Simulation summary

Calculations on a neutral Ba vacancy (next to 2 Se and 4 Te) in Ba4SeTe3 (space group Cmmm) (32-atom cell) with DFT-r2SCAN (remark: doubtful: the moment doesn't fit the electron count, so bands are partly filled on this k-mesh) yield a net spin moment of the cell of 1.5 μB and a largest spin moment on one atom of 0.406 μB. With BEEF-vdW, we obtain for Pb substituting for In (Pb_In) (site 1 of 2) in monoclinic Ag₂In₂SiSe₆ (space group Cc) (1 out of 8) (remark: doubtful: the moment doesn't fit the electron count, so bands are partly filled on this k-mesh) a net spin moment of the cell of 0.889 μB and a largest spin moment on one atom of 0.143 μB. Calculations on Ga substituting for Zn (site 2 of 3) in Mg3Cd2Zn3Se8 (space group Pm) (1 in 6) with DFT-PBEsol (remark: doubtful: the moment doesn't fit the electron count, so bands are partly filled on this k-mesh) yield a net spin moment of the cell of 0.659 μB and a largest spin moment on one atom of 0.149 μB. Calculations on a neutral F vacancy in TeP2O6F2 (space group P-3) (33-atom cell) with DFT (LDA) yield a net spin moment of the cell of 1 μB and a largest spin moment on one atom of 0.220 μB. Calculations on In substituting for vanadium (In_V) in scheelite-type YVO₄ (1 out of 4) with DFT-r2SCAN yield a net spin moment of the cell of 1.999 μB and a largest spin moment on one atom of 0.559 μB. Calculations on Ni substituting for Cu (Ni_Cu) in tetragonal CuHg₂GaTe₄ (space group I-42m) (1 out of 4) with PBEsol+SOC yield a net spin moment of the cell of 0.901 μB, a largest spin moment on one atom of 0.496 μB and a largest orbital moment on one atom, in size of 0.052 μB. Calculations on Pt substituting for Li (Pt_Li) in orthorhombic Li₂MnBr₄ (space group Cmmm) (1 out of 8) with r2SCAN+rVV10 yield a net spin moment of the cell of 21 μB and a largest spin moment on one atom of 4.601 μB. Calculations on Pd substituting for Te (Pd_Te) (6-fold site) in rhombohedral Te₄O₉ (space group R-3) (1 out of 8) with DFT (LDA) (remark: doubtful: the moment doesn't fit the electron count, so bands are partly filled on this k-mesh) yield a net spin moment of the cell of 0.531 μB and a largest spin moment on one atom of 0.088 μB. Calculations on Ti substituting for Mg (Ti_Mg) in zincblende MgSe (1 out of 27) with r2SCAN+D3(BJ) yield a net spin moment of the cell of 2 μB and a largest spin moment on one atom of 1.631 μB. Calculations on a neutral In vacancy (site 2 of 4) in In4AlP2As3 (space group P1) (30-atom cell) with TASK (remark: doubtful: the moment doesn't fit the electron count, so bands are partly filled on this k-mesh) yield a net spin moment of the cell of 1.226 μB and a largest spin moment on one atom of 0.291 μB. With DFT-r2SCAN, we obtain for the neutral W self-interstitial (Wᵢ) in monoclinic W₃MoS₇Se (space group Pm) (24-atom simulation cell) (remark: doubtful: the moment doesn't fit the electron count, so bands are partly filled on this k-mesh) a net spin moment of the cell of 0.595 μB and a largest spin moment on one atom of 0.144 μB. With DFT-PBEsol, we obtain for Au substituting for Ni (Au_Ni) in orthorhombic Mg₂NiO₄ (space group Imma) (1 out of 8) (remark: doubtful: the moment doesn't fit the electron count, so bands are partly filled on this k-mesh) a net spin moment of the cell of 0.842 μB and a largest spin moment on one atom of 0.205 μB.